Computed values

Calculations on monoclinic In<sub>2</sub>Ga<sub>4</sub>Se<sub>3</sub>S<sub>3</sub> in #8 with PET-OMAD-S+D3(BJ) (machine-learned potential) yield a formation energy of -0.57 eV per atom. With SCAN, we obtain for α-Si<sub>3</sub>N<sub>4</sub> in #159 (remark: doubtful: it includes the strain energy of another functional's geometry) a formation energy of -1.34 eV per atom. In the lab, it shows a formation enthalpy of -850.9 kJ/mol (α).